InP (space group P63/mmc) / GFN1-xTB (tight binding) / bulk modulus K 92 GPa [lab value: InP (cubic, F-43m): bulk modulus = 71 GPa]
CrNbO$_6$PbSr (space group F-43m) / MACE-MPA-0 (machine-learned potential) / bulk modulus K 162 GPa
ordered Sn$_{0.25}$Ge$_{0.125}$Si$_{0.625}$ (space group Cmm2) / GFN1-xTB (tight binding) / bulk modulus K 71 GPa
Al$_3$As$_3$Mn$_6$Ta (space group P-6m2) / PET-OMat-S (machine-learned potential) / bulk modulus K 127 GPa
AsLi$_3$ (space group P6$_3$/mmc), on the lattice of Li3P / WC / bulk modulus K 48 GPa
C$_3$NTi$_4$ (space group Pm-3m) / DFT (LDA) / bulk modulus K 292 GPa
Ca$_3$PbSe (space group Pm-3m), at 1 GPa / RPBE+D3 (remark: doubtful: differences from other cells or methods may come from unequal k-meshes, smearings or other settings) / bulk modulus K 36 GPa
Pd3NiGe2Si2 (space group Pm) / PET-OMat-S (machine-learned potential) / bulk modulus K 132 GPa
CNRuW (space group Pmn2$_1$) / PET-MAD-S 1.6 (machine-learned potential) / bulk modulus K 273 GPa
BaCl$_2$ (space group Fm-3m), on the lattice of SrCl2 / SevenNet-0 (machine-learned potential) / bulk modulus K 59 GPa [lab value: unstrained BaCl2 (Pnma): bulk modulus = 47.2 GPa]
ordered Sn$_{0.25}$Ge$_{0.5}$Si$_{0.25}$O$_2$ (space group C2/m) / DFT (LDA) / bulk modulus K 249 GPa
Co$_5$Fe$_2$ (space group I4/mmm) / PET-OMat-S (machine-learned potential) / bulk modulus K 157 GPa
ordered Sn$_{1.5}$Ge$_{0.5}$C (space group P6$_3$mc) / PET-OMat-S (machine-learned potential) / bulk modulus K 74 GPa
Nb$_2$O$_8$TaTi (space group Cm) / PET-OMat-S (machine-learned potential) / bulk modulus K 161 GPa
Ba3ZrHf2O9 (space group P4/mmm) / MACE-MPA-0 (machine-learned potential) / bulk modulus K 156 GPa
CoFeNiPd (space group Pmmm) / SevenNet-0 (machine-learned potential) / bulk modulus K 140 GPa
fluorite-type AuIn$_2$ / DFT-PBE / bulk modulus K 53 GPa
CO$_4$Si (space group F-43m) / DFT-PBE / bulk modulus K 174 GPa
Ba$_3$Nb$_2$O$_9$Zr (space group P4/mmm) / SevenNet-l3i5 (machine-learned potential) / bulk modulus K 154 GPa
BaBrI (space group P3m1) / rev-vdW-DF2 / bulk modulus K 12 GPa
YSc3As4 (space group R-3m) / PET-OMAD-S (machine-learned potential) / bulk modulus K 83 GPa
ordered Sn$_{1.5}$Ge$_{1.5}$N$_4$ (space group R3) / PET-MAD-S 1.6 (machine-learned potential) / bulk modulus K 150 GPa
cubic Br$_3$CsSn / PBEsol+D3 / bulk modulus K 27 GPa
B$_3$GaN$_3$P (space group Pmm2) / MACE-MPA-0+D3(BJ) (machine-learned potential) / bulk modulus K 99 GPa